Simulation summary

| Formula | Space group | Case | Functional | Result |
|---|---|---|---|---|
| InGa3Te2Se2 | Cm | -3% uniaxial strain along [010] | HSE06+D3 | maximum distance from Ga to its first-shell neighbors 2.619 Å; average strain perpendicular to the loading direction 0.434 % |
| Mo3GaC2 | P63/mmc | on the lattice of Cr3GaC2 | GAM | DOS near EF (about ±0.4 eV) 0.581 states/eV per atom |
| TiRuNiSi₃ | R3m | - | DFT (LDA) | DOS near EF (about ±0.2 eV) 0.441 states/eV per atom |
| C₂H₂N₂S | Pnma | at 8 GPa | HSE06+D3(BJ) | computed minimum direct band gap 2.906 eV |